Compound	Symmetry	Functional	Result
Nb1 O6 Sb1 Ti1	P-1	r2SCAN shifted to the HSE06 gap	direct optical absorption onset E_onset at 1 μm⁻¹ 3.47 eV; calculated offset of the absorption onset above the band gap 0.03 eV; direct optical absorption onset E_onset at 10 μm⁻¹ 3.95 eV; absorption coefficient at 589 nm from direct transitions 0.00 per μm; ideal solar cell efficiency for a 0.5 μm thick absorber with direct absorption only 1.4 %
Ba2 Co1 N1 Pt1	P4/mmm	DFT-r2SCAN	enthalpy of formation -0.61 eV atom⁻¹